Formula, Space group, Method, d_min(Al–first shell) [Å], Maximum first-shell Al–neighbour separation r_max [Å]
Al1 B1 N2, Cm, rev-vdW-DF2, 1.851, 1.915